r²SCAN+SOC predicts that Ti<sub>5</sub>VC<sub>3</sub>N<sub>3</sub> (space group P3m1) has a mean atomic volume of 9.6 A^3/atom.
rVV10 predicts that SnCdTe<sub>2</sub> (space group P3m1) has a mean atomic volume of 34.8 A^3/atom.